First-principles data

| formula | symmetry | theory | remark | hole mass (harmonic mean over directions) [m_e] |
|---|---|---|---|---|
| Sn5SrTe6 | C2/m | r2SCAN meta-GGA | - | 0.101 |
| HLaS | P63/mmc | r2SCAN meta-GGA | doubtful | 0.779 |
| F6GaKSn | P312 | r2SCAN meta-GGA | - | 1.179 |
| YAlP2 | P3m1 | rSCAN | - | 1.245 |